| Compound | Symmetry | Theory | Result |
|---|---|---|---|
| NiRhSe4 | P2/m, monoclinic | r2SCAN+rVV10 | plasma frequency 3.62 eV; square root of the mean-square Fermi velocity 5.44 ×10⁵ m/s; ρ·λ 22.0 ×10⁻¹⁶ Ω m²; minimum plasma frequency 2.72 eV; maximum plasma frequency 4.08 eV; figure of merit ρλ along the optimal transport axis 18.3 ×10⁻¹⁶ Ω m² |
| Y4TeS2 | R-3m | r2SCAN+rVV10 | interband contribution to ε2 at 0.5 eV 57; interband contribution to ε2 at 0.75 eV 47; interband contribution to ε2 at 1 eV 35; interband contribution to ε2 at 1.25 eV 20; interband contribution to ε2 at 1.5 eV 13; interband contribution to ε2 at 2 eV 12 |
| CsMgNaTe2 | C2/m, monoclinic | r2SCAN+rVV10 | volume 37.7 Å³/atom |
| BiInNa2S4 | P2/m, monoclinic | r2SCAN meta-GGA | absolute value of the nuclear quadrupole coupling constant of indium 26.6 MHz; frequency of the uppermost In NQR line 4.42 MHz |